Computed values

DFT-r2SCAN gives the (11-2) surface of Mg2IrGe2 in C2/m a surface energy σ of 1.06 J m⁻².
r2SCAN+rVV10 gives Cu(C5H3O2N2)(N3) in C2/c, no. 15 a sliding energy barrier of 9.85 meV Å⁻² and a sliding energy barrier (higher value if there are two interlayer gaps) of 9.85 meV Å⁻².
an estimate of Ce³⁺'s light (r2SCAN+U ΔSCF and a learned potential's force constants, scaled to measurement) gives barium thiocyanate in C2/c, no. 15 an estimated Ce³⁺ 5d–4f photoluminescence (PL) energy of 2.93 eV.
RPBE predicts that Th2OsGe (10-1) in P21/m, no. 11 has a ΔE_O (RPBE) of -1.98 eV.
DFT (LDA) gives Sr2Zn2Al in Immm, no. 71 (compare: elements) a LDA equilibrium volume of 24.32 Å³ per atom and a LDA-calculated formation enthalpy ΔHf at 0 K of -0.245 eV/atom.
DFT-r2SCAN gives Li2FePd3 in P4/mmm, no. 123 (elements: metals) a formation energy of the most stable exchange antisite pair of -0.28 eV.
DFT-PBEsol predicts that Sc2AsSe (10-10) in P63/mmc, no. 194 has a work function φ of 3.78 eV.
r2SCAN+rVV10 gives Tl2SbSe in P4/mmm, no. 123 a volume per atom of 27.9 Å³ per atom.
DFT-HSE06 gives LaWBO6 in P21, no. 4 a calculated lowest direct bandgap of 5.74 eV.
DFT-r2SCAN gives Co4Zn in I4/m a D_calc of 8.78 g/cm3, a formation energy ΔEcp relative to the most competing phases of 28 meV per atom, an energy of cohesion of 4.07 eV/atom and a DOS(EF) of 0.78 per eV per atom.
DFT-r2SCAN gives the (-111) surface of V2Mo13 in P-1 a work function φ of 4.14 eV.
band alignment in G0W0 (on r2SCAN's bands) gives InGeTe3 (0001) in R-3, no. 148 an ionization energy (G0W0) of 6.00 eV and an EA (G0W0, most stable surface) of 4.92 eV.
DFT-r2SCAN predicts that MnNi7 in Fm-3m has an incompressibility of 204 GPa.
DFT-r2SCAN gives V48ON30 in R-3, no. 148 (ISPIN = 1) a D_calc of 6.19 g/cm3, an energy of cohesion of 5.84 eV/atom and a DOS(EF) of 0.57 per eV per atom.
DFT-r2SCAN gives ordered Ba0.5Sr0.5ZrO3 in Cmmm, no. 65 an enthalpy of formation of -3.58 eV/atom.
DFT-r2SCAN predicts that Fe6CoGe in R-3m, no. 166 has a largest atom-resolved magnetic moment of 2.93 μ_B, a saturation magnetisation μ_0M_s of 2.18 T, an unsigned degree of spin polarisation at EF of 37 % and an energy of the lowest non-ferromagnetic order relative to the ferromagnetic state of 47 meV per magnetic atom.
r2SCAN+U predicts that lithium cobalt(II) phosphate in Cc, no. 9 has an enthalpy of formation of -2.28 eV/atom.
r2SCAN+rVV10 gives Hg7Cd8PtTe8S8 in P1, no. 1 (ISPIN = 1) a volume per atom of 29.1 Å³ per atom.
r2SCANh predicts that Ag16BiCu8P7S32 in I-4, no. 82 has a volume per atom of 20.4 Å³ per atom.
DFT-r2SCAN gives ordered ZnSn0.5Ge0.5N2 in Pmn21, no. 31 an enthalpy of formation of -0.19 eV/atom.
HSE06, as a correction to r2SCAN+U+rVV10 gives the (100) surface of BiGaO3 in Pnma (against: CdTe) an IP_HSE06 of 6.35 eV and a HSE06 electron affinity of 2.33 eV.
DFT-r2SCAN gives Cd2Ru3O8 in C2/m, no. 12 a calculated lowest direct bandgap of 0.29 eV.
DFT-r2SCAN predicts that Ho6Cu2In in Immm, no. 71 (remark: 4f levels left out) has a calculated bandgap energy of 0.00 eV.
DFT-r2SCAN gives L12 titanium trialuminide a formation energy of the most stable exchange antisite pair of 1.45 eV.